HSE06@PBE predicts that cubic CaSO₄(110) surface in F4̄3m (t_film = 9.1 Å) has a theoretical band-gap energy of 5.76 eV.
r²SCAN gives Bi at the Ge position (Bi_Ge) (next to 2 Ge and 6 Pt) in monoclinic ordered PtGe₀.₃₇₅Si₀.₆₂₅ in Pm (substitution level 1/6) a cell length a of 5.723 Å, a unit cell dimension b of 7.325 Å, a c of 6.131 Å, a mean distance between the dopant and its 8 nearest neighbours of 2.866 Å and a change in average atomic volume of 2.885 %.
revPBE gives w-BN(112̄0) surface (t_film = 7.7 Å) an EA of 2.47 eV. Experimentally, BN (cubic, F-43m) has an electron affinity of -0.3 eV.
GGA-PBE gives a neutral Hf-on-Sr antisite in a sheet of SrHfSe6 (32-atom cell) a DOS near E_F (about ±0.4 eV) of 0.236 states/eV per atom.
GGA-PBEsol predicts that a (110)-oriented film of BPC₂ (t_film ≈ 11 Å, surface ∥ parent {112}_tet) has a cell length a of 4.010 Å, a unit cell dimension b of 5.722 Å, an average nearest-neighbor distance of 1.646 Å and a vertical distance between the top and bottom atoms of 10.63 Å.
LDA predicts that orthorhombic GaAl₂NAs₂(100) surface in Imm2 (t_film = 5.7 Å) (remark: doubtful: it includes the strain energy of another functional's geometry) has a γ_surf of 0.91 J/m^2.
rev-vdW-DF2 predicts that neutral Ge on the Sc site (Ge_Sc) in trigonal Sc₂Ge₂Te₅ in P3̄m1 (pure-element reservoirs, 36-atom supercell) has an E_form of 2.80 eV.
GGA-PBE gives orthorhombic TiNiSi(100) surface (t_film = 9.1 Å) a theoretical band-gap energy of 0.00 eV.